{"compound": "amorphous phase of InGaZnO4 (270 K/ps quench)", "system": "In atom (neighbours O at 2.02, 2.03, 2.08 and 2.12 Å; nearest metal Zn at 3.18 Å; 5.23 Å from the defect) at an O vacancy (charge +1; the missing O was bonded to 2 In and 1 Ga; nearest metals Ga at 1.8 Å, In at 2.0 Å, In at 2.5 Å, Ga at 3.5 Å and In at 3.5 Å)", "method": "HSE06 on r2SCAN geometries", "remark": "a learned potential made the glass; this form is never the stable one in HSE06", "local s spin magnetization inside the PAW sphere [electrons]": 0.003, "p contribution to the atom's net spin in its projector augmented-wave (PAW) sphere [electrons]": 0.002, "d spin density integrated over the atom's PAW sphere [electrons]": 0.001}